First-principles data

| Compound | Symmetry | System | Functional | Result |
|---|---|---|---|---|
| rhombohedral NaInO2 | R-3m, no. 166 | +2.4% biaxial strain in the (0001) plane | PBEsol | incompressibility 85 GPa |
| rhombohedral Zn2STe | R3m, no. 160 | -1.5% uniaxial strain along [0001] | GLLB-SC | harmonic mean of the directional hole effective masses 0.256 m_0 |